ReN2 (rhenium dinitride) (#14)
functional: r²SCAN
magnetic moment: 0.00 μB per atom

Bi6SbO12 (#148)
functional: r²SCAN
magnetic moment: 0.00 μB per atom

chalcopyrite CaGeN2
functional: r²SCAN
magnetic moment: 0.00 μB per atom

ordered In0.125Ga0.875N (#8)
functional: r²SCAN
magnetic moment: 0.00 μB per atom